Calculated properties

adsorbate-free NiAl(110), ordered monolayer of the alkyne C10H18 (R-C≡CH → RCC* + ½ H2, R = octyl) by r²SCAN+rVV10 on rev-vdW-DF2 geometries (remark: this kind of calculation missed its lab check) -> grafting density that minimizes the energy per molecule (candidates 3.46 and 4.33) 4.33 molecules/nm²
clean Al(111), ordered monolayer of the amine C12H27N (R-NH2 → RNH2*, R = dodecyl) by BEEF-vdW on rev-vdW-DF2 geometries (remark: this kind of calculation missed its lab check) -> most favourable monolayer density in terms of energy per molecule (of 3.63, 4.15 and 4.84) 3.63 molecules/nm²